Calculated properties

Crystal; Symmetry; Method; Remark; Effective mass of electrons [m_0]
In4Si3GeO14; Pm; r2SCAN meta-GGA; -; 0.32
Ag4TiGeS6; P1; r2SCAN meta-GGA; doubtful; 1.92
CdMgAsO4F; C2/c; r2SCAN+D3(BJ)-ATM; -; 0.36
Cs2YLuS4; P-3m1; DFT (PBEsol); -; 0.47
B2Al2P3As; P3m1; DFT-LDA; -; 0.28
NaHg2GaS4; I-42m; BLYP; -; 0.12
Lu2O2Te; P-3m1; DFT (PBEsol); doubtful: the gap is so narrow that the bands may be inverted; 0.34
Na3Cd2Cl7; I4/mmm; vdW-DF-C09; -; 0.46
La6N2O2SeS3; Cm; r2SCAN+D3(BJ)-ATM; -; 1.02
Mg2GeSiAs4; I-4; HSE06 hybrid DFT; doubtful; 0.55
Zn5Se3STe; Cm; DFT (PBEsol); -; 0.10
CdTlAs3O6; R3; MGGAC; -; 0.88